Computed values

revPBE gives Ta substituting for W in 2H-WS2 [P63/mmc] (1 in 8) (remark: doubtful: it includes the strain energy of another functional's geometry) a substitution energy of -0.60 eV. SevenNet-0 (machine-learned potential) gives fluorine substituting for oxygen (next to 4 Zn) in ordered Mg0.25Cd0.25Zn0.5O [#156] (on 1 of 16 sublattice sites) a substitution energy of -0.25 eV. r2SCAN+D3(BJ)-ATM predicts that magnesium substituting for beryllium in anti-bixbyite triberyllium diphosphide (on 1 of 24 sublattice sites) has a substitution energy of -0.17 eV. PBE predicts that Br substituting for S (site 3 of 3) in Pb3S2Se [P-1] (1 in 12) (remark: doubtful: it includes the strain energy of another functional's geometry) has a substitution energy of -0.23 eV. r2SCAN gives gold substituting for zinc in ordered Cd0.75Zn0.25S0.5Te0.5 [#35] (on 1 of 4 sublattice sites) a substitution energy of 2.17 eV. r2SCAN gives Co substituting for Al in LiAlO2 [P41212] (1 in 8) a substitution energy of 5.89 eV. MACE-MPA-0+D3(BJ) (machine-learned potential) gives tin substituting for indium in InP (indium(III) phosphide) [#119] (+2% biaxial strain in the (001) plane, 1/16 doping) a substitution energy of 0.62 eV. PET-OMAD-S (machine-learned potential) predicts that bismuth substituting for antimony in Ir3CoHf4Sb4 [#215] (on 1 of 8 sublattice sites) has a substitution energy of 1.02 eV. rev-vdW-DF2 gives zirconium substituting for scandium in Re2Nb3Sc [#8] (on 1 of 6 sublattice sites) (remark: doubtful: it includes the strain energy of another functional's geometry) a substitution energy of -0.16 eV. r2SCAN+rVV10 gives Ga substituting for Sn (next to 7 La and 2 Sn) in La3Sn4 [P21/m] (1 in 16) (remark: doubtful: it includes the strain energy of another functional's geometry) a substitution energy of 0.58 eV. PET-OMat-S (machine-learned potential) gives tin substituting for indium (site 1 of 2) in Ga2InN3 [#156] (on 1 of 6 sublattice sites) a substitution energy of 0.07 eV. PBE gives sulfur substituting for chlorine (site 3 of 3) in RbCs5Cl6 [#164] (on 1 of 18 sublattice sites) (remark: doubtful: it includes the strain energy of another functional's geometry) a substitution energy of 3.44 eV. BLYP predicts that Bi substituting for Ge in rhombohedral CsGeBr3 [R3m] (1 in 7) (remark: doubtful: it includes the strain energy of another functional's geometry) has a substitution energy of 1.08 eV. LDA gives lead substituting for bismuth (site 3 of 3) in AlBi3O6 [#146] (on 1 of 9 sublattice sites) (remark: doubtful: it includes the strain energy of another functional's geometry) a substitution energy of 0.86 eV. PBEsol gives cadmium substituting for aluminum (site 1 of 6) in Al12WNbTa2 [#47] (on 1 of 24 sublattice sites) a substitution energy of 0.75 eV. r2SCAN gives zirconium substituting for yttrium in Ru2YSi2 [#139] (on 1 of 5 sublattice sites) a substitution energy of 0.75 eV. LDA gives Sn substituting for Ga in GaN [Cmc21] (under -1.2% of biaxial strain in the (11-20) plane, 1 in 16) (remark: doubtful: it includes the strain energy of another functional's geometry) a substitution energy of 3.57 eV. PBEsol gives niobium substituting for molybdenum in MoTiSi4 [#22] (on 1 of 6 sublattice sites) a substitution energy of -0.29 eV. r2SCAN gives bismuth substituting for tin (site 2 of 2) in ordered Mg0.5Zn0.5SnO3 [#146] (on 1 of 8 sublattice sites) a substitution energy of 3.20 eV. r2SCAN+rVV10 predicts that O substituting for N (next to 3 Al and 3 Sc) in Sc2AlN3 [P-3m1] (1 in 12) has a substitution energy of -2.59 eV. PBE gives magnesium substituting for sodium in NaH (sodium hydride) [#225] (on 1 of 16 sublattice sites) (remark: doubtful: it includes the strain energy of another functional's geometry) a substitution energy of 1.50 eV. WC predicts that lithium substituting for lead (next to 5 S and 1 Te) in Pb7S5Te2 [#2] (on 1 of 14 sublattice sites) (remark: doubtful: it includes the strain energy of another functional's geometry) has a substitution energy of -0.40 eV. SevenNet-0 (machine-learned potential) gives arsenic substituting for selenium in Th2N2Se [#139] (on 1 of 5 sublattice sites) a substitution energy of 1.95 eV. LDA predicts that Te substituting for Sb (next to 4 Al) in GaAl4Sb5 [Cm] (1 in 15) (remark: doubtful: it includes the strain energy of another functional's geometry) has a substitution energy of 0.54 eV.